Computed values

| compound | system | theory | remark | result |
|---|---|---|---|---|
| decomposition of surface-bound SiICH3 to surface-bound CH3 and SiI on silicon-terminated Mo3Si(110) | - | r²SCAN+rVV10//rev-vdW-DF2 | not checked against measurements | ΔE of reaction with adsorbates at infinite separation 0.33 eV |
| reaction iPr-amd* + HI* → HiPr-amd* + I* on Co(0001) | HiPr-amd: N,N'-diisopropylacetamidine, iPr-amd: N,N'-diisopropylacetamidinate | optB88-vdW//rev-vdW-DF2 | not checked against measurements | ΔE of reaction with adsorbates at infinite separation -1.67 eV |
| amorphous HfO2 film surface with an areal OH density of 6.7/nm² | reaction Hf(NMe2)4 → HfC8H24N4(H)* (in which the surface's O-H bond parts, with what it took from the surface in brackets; Hf(NMe2)4 = tetrakis(dimethylamido)hafnium) at a full inhibitor layer of trichloro(propyl)silane (bound by Si(nPr)Cl3 + H* → SiC3H7Cl2* + HCl; 2.5 per nm²), less one molecule per cell,, 1.19 nm² cell | ωB97M-V//r²SCAN+rVV10 | not checked against measurements; a product has no bond to the surface, and might desorb; one patch of a glass that a learned potential made | reaction energy to the adsorbed products, relative to the separated reactants -1.16 eV |
| the reaction SiHF3* → SiF3* + H* on Si-terminated C49-TiSi2(021) (axes a < c < b) | - | RPBE//rev-vdW-DF2 | not checked against measurements | ΔE of reaction with adsorbates at infinite separation -0.43 eV |